Calculated properties

GaZnCuSe₃ [#8], (010) facet, film 7.9 angstroms in thickness by MS1 -> electron affinity (EA) 3.7 eV